Simulation summary

r2SCAN meta-GGA predicts that Mg$_{16}$CrAl$_{12}$ [#160] has a ΔH$_f$ of 0.0 eV/atom. r2SCAN+U predicts that KLaPuBr6 [P-31c] has a ΔH$_f$ of -2.1 eV/atom. r2SCAN meta-GGA predicts that Li$_4$AgNp$_3$Se$_8$ [#166] has a ΔH$_f$ of -1.5 eV/atom. r2SCAN meta-GGA predicts that Cu$_2$NbAl [#123] has a ΔH$_f$ of -0.1 eV/atom.